According to optB88-vdW//rev-vdW-DF2, Mo(110) with adsorbed AlBr (remark: the same calculation in rev-vdW-DF2 missed its lab check; some starts fell apart, so it may be short-lived) has an adsorption energy (negative if bound) of -2.69 eV and a formation energy (against Al(s), HBr(g) and H2(g)) of -2.50 eV.

According to rev-vdW-DF2, SiH4/CoSi2(111) (Si-terminated, Si precoverage 16.1 nm⁻²) (A = 1.12 nm²) (remark: this method missed its lab check on clean surfaces) has an adsorption energy (negative if bound) of -0.19 eV and a change in adsorption energy from the clean surface (positive if weaker) of 0.02 eV.

At the HSE06-D3//r²SCAN+rVV10 level, SiF4(ads) on surface-fluorinated wurtzite-structure ZnO(10-10) with 11.9 F per 100 Å² (adsorbed without dissociation, 0.75/nm²) (remark: not checked against measurements; distant slab atoms move, so it may depend on the cell's size; the surface is metastable, as it has a lower form; a bond of the surface opens) shows an adsorption energy (negative if bound) of -0.37 eV.

According to RPBE-D3//r²SCAN+rVV10, acetone adsorbed on Si(100)-(2×1), with one H on each dimer atom (adsorbed without dissociation, 0.85/nm²) (remark: not checked against measurements; at best metastable, as a reacted form is lower in r2SCAN+rVV10) has an adsorption energy (negative if bound) of -0.27 eV.

At the RPBE-D3//r²SCAN+rVV10 level, acetic acid adsorbed on β-Si3N4(0001) with 6.0 NH2 and 6.0 NH per nm² (adsorbed without dissociation, 0.67/nm²) (remark: not checked against measurements) shows an adsorption energy (negative if bound) of -0.72 eV.

According to ωB97M-V//r²SCAN+rVV10, ZrCl4 adsorbed on hydroxylated α-cristobalite SiO2(101) with 4.9 single Si–OH groups per nm² (adsorbed without dissociation, 0.61/nm²) (remark: the same calculation in r2SCAN+rVV10 missed its lab check) has an adsorption energy (negative if bound) of -1.15 eV.

At the rev-vdW-DF2//r²SCAN+rVV10 level, CO2 on Si0.5Ge0.5(100)-(2×1):Cl, one Cl on every dimer atom (adsorbed without dissociation, 0.82/nm²) (remark: not checked against measurements; one random arrangement of the alloy) shows an adsorption energy (negative if bound) of -0.12 eV.

At the ωB97M-V//r²SCAN+rVV10 level, GaCl3 adsorbed on fluorinated bixbyite In2O3(111) with 10.1 F per nm² (adsorbed without dissociation, 0.56/nm²) (remark: not checked against measurements; one of several forms of this termination; counts from the monomer, though the vapour can be largely dimers; a bond of the surface opens) shows an adsorption energy (negative if bound) of -2.14 eV.

At the r²SCAN+rVV10 level, tricarbonyl(1,3-cyclohexadiene)ruthenium adsorbed on hydroxylated monoclinic HfO2(-111), with 2.3 terminal OH and 2.3 bridging OH per nm² (adsorbed without dissociation, 0.76/nm²) (remark: not checked against measurements) shows an adsorption energy (negative if bound) of -1.07 eV.

According to r²SCAN+rVV10//rev-vdW-DF2, adsorbed H2 on Ir(111) with preadsorbed CH2CHCH2 at 2.9 per nm² (A = 1.03 nm²) (remark: the same calculation in rev-vdW-DF2 missed its lab check on clean surfaces) has an adsorption energy (negative if bound) of -0.11 eV and a change in adsorption energy from the clean surface (positive if weaker) of -0.06 eV.

According to HSE06-D3//r²SCAN+rVV10, O2 adsorbed on hydroxylated rutile SnO2(110), with 4.7 terminal OH and 4.7 bridging OH per nm² (coverage 0.78 per nm², intact) (remark: not checked against measurements; depends on the slab's thickness) has an adsorption energy (negative if bound) of -0.12 eV.

According to r²SCAN+rVV10//rev-vdW-DF2, Si3H8 adsorbed on Si-terminated IrSi(011) (axes b < a < c) (remark: the same calculation in rev-vdW-DF2 missed its lab check; some starts fell apart, so it may be short-lived) has an adsorption energy (negative if bound) of -0.70 eV and a formation energy (against SiH4(g) and H2(g)) of -0.51 eV.

At the rev-vdW-DF2//r²SCAN+rVV10 level, SiMe3(OMe) adsorbed on hydroxylated anatase TiO2(001), with 4.7 terminal OH per nm² (adsorbed without dissociation, 0.78/nm²) (remark: not checked against measurements; the real surface's reconstruction is left out) shows an adsorption energy (negative if bound) of -0.80 eV.

At the HSE06-D3//r²SCAN+rVV10 level, an otherwise bare MgO(100) slab with adsorbed ClSiMe3 (adsorbed without dissociation, 0.71/nm²) (remark: not checked against measurements; at best metastable, as a reacted form is lower in r2SCAN+rVV10) shows an adsorption energy (negative if bound) of -0.74 eV.

At the rev-vdW-DF2 level, CH3I adspecies on the Al termination of Al3Ta(110) (remark: this method missed its lab check) shows an adsorption energy (negative if bound) of -0.47 eV and a formation energy (against CH4(g), HI(g) and H2(g)) of 0.19 eV.

At the r²SCAN+rVV10 level, NH3 adsorbed on hydroxylated α-Al2O3(0001), with 5.1 terminal OH and 5.1 bridging OH per nm² (adsorbed without dissociation, 0.73/nm²) (remark: not checked against measurements; at best metastable, as a reacted form is lower in r2SCAN+rVV10; a bond of the surface opens) shows an adsorption energy (negative if bound) of -1.18 eV.

At the vdW-DF2 level, SiMe3(OEt) adsorbed on TiN(111), with a full layer of O in the places of the next N (adsorbed without dissociation, 1.08/nm²) (remark: not checked against measurements; an idealized termination; a bond of the surface opens) shows an adsorption energy (negative if bound) of -1.48 eV.

According to ωB97M-V//r²SCAN+rVV10, aniline adsorbed on 4H-SiC(0001), with one OH on each top Si atom (coverage 1.02 per nm², intact) (remark: not checked against measurements; an idealized termination) has an adsorption energy (negative if bound) of -0.67 eV.

According to RPBE//rev-vdW-DF2, CH3 adsorbed on Si-terminated ZrSi2(021) (axes c < a < b) (remark: the same calculation in rev-vdW-DF2 missed its lab check) has an adsorption energy (negative if bound) of -2.29 eV and a formation energy (against CH4(g) and H2(g)) of 0.08 eV.

At the optB88-vdW//rev-vdW-DF2 level, CH3 adsorbed on Al-terminated RuAl(100) precovered with 7.4 CH3 per nm² (A = 1.07 nm²) (remark: the same calculation in rev-vdW-DF2 missed its lab check on clean surfaces; the layer rearranges into a higher form than its reference, and a lower one may exist) shows an adsorption energy (negative if bound) of -1.51 eV and a change in adsorption energy from the clean surface (positive if weaker) of 0.88 eV.

At the r²SCAN+rVV10 level, CHF3 adsorbed on the clean Cu(111) surface (adsorbed without dissociation, 1.14/nm²) (remark: this method missed its lab check) shows an adsorption energy (negative if bound) of -0.23 eV.

At the r²SCAN+rVV10 level, TiCp(NMe2)3 adsorbed on bare C54-TiSi2(001) (adsorbed without dissociation, 0.64/nm²) (remark: not checked against measurements; the thin slab distorts; the surface is metastable, as it has a lower form) shows an adsorption energy (negative if bound) of -1.45 eV.

At the vdW-DF2 level, atomic S adsorbed on Ru(0001), with a quarter layer of O in hcp hollows (2×2) (coverage 0.99 per nm²) (remark: not checked against measurements) shows an adsorption energy (negative if bound) of -4.36 eV.

At the RPBE//rev-vdW-DF2 level, CH2NH adsorbed on Si/Ti-terminated Ti5Si3(0001) (remark: the same calculation in rev-vdW-DF2 missed its lab check; its magnetic state may differ from rev-vdW-DF2's; the program warned about an electronic state) shows an adsorption energy (negative if bound) of -1.80 eV and a formation energy (against CH4(g), NH3(g) and H2(g)) of 0.66 eV.

According to RPBE-D3//r²SCAN+rVV10, SiCl4 on fluorinated rutile GeO2(110) (5.6 terminal F and 5.6 bridging F per nm²) (adsorbed without dissociation, 0.93/nm²) (remark: not checked against measurements; depends on the slab's thickness) has an adsorption energy (negative if bound) of -0.32 eV.

At the rev-vdW-DF2 level, HNMe2 adsorbed on Co(0001), with a full layer of H in fcc hollows (adsorbed without dissociation, 1.19/nm²) (remark: not checked against measurements; at best metastable, as a reacted form is lower in r2SCAN+rVV10) shows an adsorption energy (negative if bound) of -0.44 eV.

At the r²SCAN+rVV10 level, H adatom on the bare α-MoO3(010) surface (coverage of 0.77 nm⁻²) (remark: not checked against measurements) shows an adsorption energy (negative if bound) of -3.00 eV and an adsorption energy (against half a free H2 molecule) of -0.67 eV.

According to rev-vdW-DF2, SiF3N(CH3)2 adsorbed on Si-terminated PtSi(011) (axes b < a < c) (remark: this method missed its lab check) has an adsorption energy (negative if bound) of -0.82 eV and a formation energy (against CH4(g), NH3(g), SiH4(g), HF(g) and H2(g)) of -3.39 eV.

At the ωB97M-V//r²SCAN+rVV10 level, atomic H adsorbed on Ge(100)-(2×1), with one SH and one H on each dimer, and every SH on the same side of the row (coverage 0.78 per nm²) (remark: not checked against measurements; a bond of the surface opens) shows an adsorption energy (negative if bound) of -1.56 eV and an adsorption energy (against half a free H2 molecule) of 0.80 eV.

At the r²SCAN+rVV10//rev-vdW-DF2 level, CH4 adsorbed on Rh(111) precovered with 4.0 CH per nm² (1.01 nm² cell) (remark: the same calculation in rev-vdW-DF2 missed its lab check on clean surfaces; the slab's lower magnetic state isn't used) shows an adsorption energy (negative if bound) of -0.22 eV and a change in adsorption energy from the clean surface (positive if weaker) of -0.01 eV.

According to rev-vdW-DF2, cyclo[CH(CH2CH3)CH2CH2CH2CH2] adsorbed on Ni-terminated δ-Ni2Si(100) (axes b < a < c) (remark: this method missed its lab check) has an adsorption energy (negative if bound) of -0.89 eV and a formation energy (against CH4(g) and H2(g)) of 3.74 eV.

At the r²SCAN+rVV10 level, SiMe2(NMe2)2 adsorbed on bare amorphous InGaZnO4 (adsorbed without dissociation, 0.86/nm²) (remark: not checked against measurements; one small patch, and a learned potential made the glass) shows an adsorption energy (negative if bound) of -2.17 eV.